{"compound": "Ag32Zr8OSe31", "space_group": "Cm", "method": "HSEsol", "formation energy [eV/atom]": -0.61}